Calculated properties

formula & case & method & remark & TS bond distance of the cleaving H–H bond [Å] & TS imaginary mode frequency with a frozen slab (absolute value) [cm^-1] & transition-state net Bader charge of the adsorbate [e] & zero-point energy contribution to the forward activation barrier [eV] \\
\hline
H$_2$(ads) → 2 H(ads) on acac-covered Mo(110) (1.7 ligands nm⁻²) & 1.75 nm² cell, acac: acetylacetonate & rev-vdW-DF2 & the search may have missed a lower arrangement of the layer & 1.03 & 661 & -0.32 & -0.10 \\